Calculations on niobium osmium arsenide (NbOsAs) (F-43m) with GAM yield a lowest zone-centre optic mode frequency (negative when imaginary) of 182.2 cm⁻¹.